Task: estimate the EAM (force field) result for the (110) face of FeW3 (space group Fm-3m) (8.7 Å slab).
Answer: E_surf 2.5 J m-2

Task: estimate the PBEsol result for the (10-10) face of FePd (space group R-3m) (4.6 Å slab).
Answer: computed band gap 0.0 eV

Task: estimate the AM05 result for the (110) face of NaBi (space group P4/mmm) (12.0 Å slab).
Answer: work function 3.2 eV

Q: What does PBEsol give for a neutral carbon-site vacancy (next to 6 Nb) in Nb3WC4 (space group Pm-3m) (32-atom host supercell, chemical potentials taken from the elemental phases)?
A: The E_f is 0.5 eV.

Task: estimate the r2SCAN0 result for substitutional palladium on the titanium site in rutile TiO2 (25% Pd doping).
Answer: computed widest band gap in the vicinity of the Fermi level 2.816 eV and computed HOMO-LUMO energy gap ΔE_HL 2.816 eV
As measured, undoped TiO2 (rutile, P42/mnm) has a band gap of 3.1 eV (bulk).

Q: What does rev-vdW-DF2 give for a nanosheet of NbSe2 (space group P63/mmc) (4-layer stack)?
A: The density of states within about 0.2 eV of the Fermi energy is 0.686 states/eV per atom.

Task: estimate the r2SCAN+D3(BJ) result for the (001) face of anhydrite (CaSO4) (3.5 Å slab).
Answer: ionization energy 7.2 eV

Task: estimate the PBEsol result for hcp Os ((0001) biaxial strain, ε_∥ = +1.5%).
Answer: density of states within about 0.4 eV of the Fermi energy 0.606 states/eV per atom

Q: What does HSE06 give for a nanosheet of Hf4TiSnS12 (space group P-1) (number of layers: 1)?
A: The computed band gap is 1.4 eV.

Q: What does PBEsol give for a neutral zirconium-site vacancy in ZrTiNbN3 (space group Imm2) (30-atom host supercell, chemical potentials taken from the elemental phases)?
A: The E_f is 2.9 eV.

Task: estimate the PBEsol result for the (10-11) face of icosahedral boron arsenide (B6As) (9.7 Å slab).
Answer: E_surf 2.8 J m-2

Q: What does PBEsol give for MgAg3 (space group I4/mmm)?
A: The lattice constant a is 4.079 Å and the c-axis length is 8.145 Å.

Q: What does LDA give for the (101) surface of Co2B (space group I4/mcm) (4.8 Å film)?
A: The density of states within about 0.2 eV of the Fermi energy is 1.284 states/eV per atom, the spin polarisation of the electronic states near the Fermi level is -69.76 % and the max. atomic spin moment m_s is 1.080 μ_B.

Q: What does PBE give for the neutral carbon interstitial in FePtNi (space group Cm) (36-atom host supercell, chemical potentials taken from the elemental phases)?
A: The E_f is 0.8 eV.

Q: What does MACE-MPA-0+D3(BJ) (machine-learned potential) give for the (100) face of ordered SrZr0.5Ti0.5O3 (space group I4/m) (8.5 Å slab)?
A: The E_surf is 1.3 J m-2.

Q: What does PBE give for a film, in (001) orientation, of CoNiGeSi (thickness: approx. 9 Å, indexing: ordered cell, substitution: Pt for outermost Co)?
A: The work function is 4.7 eV.

Q: What does GW (G0W0@PBE) give for ordered BeTe0.25Se0.75 (space group P-43m)?
A: The computed band gap is 2.9 eV.

Q: What does PBE give for substitutional antimony on the selenium site in ordered Mg0.5Hg0.5Se (space group P-4m2) (sublattice concentration 1/16)?
A: The computed widest band gap in the vicinity of the Fermi level is 0.325 eV and the computed HOMO-LUMO energy gap ΔE_HL is 0.000 eV.

Q: What does PBEsol give for a neutral nitrogen-site vacancy (next to 1 Si) in ZnSiN2 (space group R3m) (supercell size: 28 atoms) (remark: doubtful)?
A: The net spin magnetization integrated over the cell is 0.995 μ_B.

Q: What does PBE give for F substituting for O (site 2 of 2) in BaO2 (space group Pnma) (1 in 16)?
A: The net spin magnetization integrated over the cell is 1 μ_B and the max. atomic spin moment m_s is 0.138 μ_B.

Task: estimate the PBEsol result for PtNiAl2 (space group I4/mmm).
Answer: B_0 178 GPa

Q: What does rev-vdW-DF2 give for a nanosheet of 1T-PtSe2 (space group P-3m1) (2-layer stack)?
A: The ionization energy is 5.1 eV.

Task: estimate the r²SCAN result for the (001) face of orthorhombic PtSi (space group Pnma) (6.0 Å slab).
Answer: work function 4.8 eV
In experiments on PtSi (Pnma), the work function is 5.4 eV (approximate mid-value of reported values).

Q: What does HSE06@PBE give for the (10-10) face of layered hexagonal AlN (11.5 Å slab)?
A: The computed band gap is 2.9 eV.
In experiments on bulk AlN (P63mc), the band gap is 6.02 eV.

Task: estimate the HSE06 result for the (11-20) face of ordered SnS0.5Se0.5 (space group R-3m) (4.2 Å slab).
Answer: computed smallest valence-to-conduction band gap at the same k-point 2.088 eV

Task: estimate the LDA result for Li2PdH4 (space group I4/mmm).
Answer: electron effective mass m* 0.32 m₀

Q: What does SevenNet-0 (machine-learned potential) give for the (111) face of face-centered cubic Ru (10.9 Å slab)?
A: The E_surf is 3.0 J m-2.

Q: What does PBEsol give for substitutional mercury on the gold site in AgPd2AuSn2 (space group P-3m1) (sublattice concentration 1/6)?
A: The lattice constant a is 4.659 Å, the c-axis length is 5.666 Å, the average nearest-neighbor distance at the 14-coordinate dopant site is 3.015 Å and the per-atom volume change ΔV/V_0 is 0.780 %.

Q: What does r²SCAN give for neutral antisite phosphorus on the tin sublattice in ZnSnAsP (space group Cc) (32-atom host supercell, chemical potentials taken from the elemental phases) (remark: doubtful)?
A: The E_f is 1.6 eV.

Task: estimate the HSE06@PBE result for the (100) face of SnSi5 (space group I-4m2) (hydrogen-terminated film, 7.9 Å thick).
Answer: computed smallest valence-to-conduction band gap at the same k-point 1.500 eV

Q: What does AM05 give for a neutral scandium-site vacancy in ScInO3 (space group R32) (40-atom host supercell, chemical potentials taken from the elemental phases) (remark: doubtful: it includes the strain energy of another functional's geometry)?
A: The E_f is 13.4 eV.

Task: estimate the PBE+D3(BJ) result for the (10-11) surface of B6P (space group R-3m) (9.5 Å film).
Answer: work function 5.8 eV